Q: What does HSE06 give for Mg2PtAg2Pd (Pm) (remark: doubtful: it includes the strain energy of another functional's geometry)?
A: The energy of mixing from Mg2PtPd3 and Mg2PtAg3 in the Cmmm structure is -21.52 meV/atom.

Q: What does r2SCAN give for a neutral Y interstitial in Y3Zn2Al3 (Cmcm) (48-atom cell)?
A: The largest shift of a host atom is 0.678 Å.

Task: estimate the rMS-RPBEl result for Ta2Se (P4/nmm).
Answer: density of states within about 0.2 eV of the Fermi level 0.635 states/eV per atom

Task: estimate the HSEsol result for a Mo3Al8(100) slab (C2/m) (4.5 Å film).
Answer: computed band gap 0.00 eV

Q: What does PBEsol give for a neutral C vacancy (site 4 of 4) in ZrSi2C3 (Pmm2) (48-atom cell, from the pure elements)?
A: The defect formation energy is 2.95 eV.

Q: What does r2SCAN+D3(BJ) give for neutral Te on the Se site (Te_Se) (site 2 of 3) in Hf4S3Se3Te2 (P1) (24-atom cell)?
A: The density of states within about 0.4 eV of the Fermi level is 0.174 states/eV per atom.

Q: What does LAK give for a MgTe(010) slab (Pmmn) (21.0 Å film)?
A: The ionization energy is 6.00 eV.

Q: What does PBEsol give for Sn substituting for Al in YScPt4Al2 (P-6m2) (1 in 8)?
A: The density of states within about 0.4 eV of the Fermi level is 0.499 states/eV per atom.

Q: What does WC give for Mo on the Cu site (Mo_Cu) in rhombohedral perovskite LaCuO3 (1 in 8) (remark: doubtful: it includes the strain energy of another functional's geometry)?
A: The substitution energy is -6.00 eV.

Q: What does WC give for HgMg2ZnTe4 (Pmm2)?
A: The mean electron mass is 0.10 m_e.

Task: estimate the r2SCAN result for a NaInSe2(11-20) slab (R-3m) (7.9 Å film).
Answer: mean distance to the nearest neighbour 2.691 Å, distance between the film's outermost nuclei 6.903 Å and shortest distance between two atoms 2.602 Å

Q: What does PET-OMat-S (machine-learned potential) give for Ca6ZnAl (I4/mmm)?
A: The lowest optical phonon at the zone centre (negative if imaginary) is 65.76 cm⁻¹.